First-principles data

| crystal | symmetry | theory | result |
|---|---|---|---|
| SrAu6Ga | R-3m | r2SCAN | mean Bader basin volume (Sr) 19.5 Å³; mean Bader basin volume (Au) 23.8 Å³; mean Bader basin volume (Ga) 13.1 Å³ |
| tetragonal calcium titanate | I4/mcm | r2SCAN | mean Bader basin volume (Ca) 11.6 Å³; mean Bader basin volume (Ti) 6.6 Å³; mean Bader basin volume (O) 12.6 Å³ |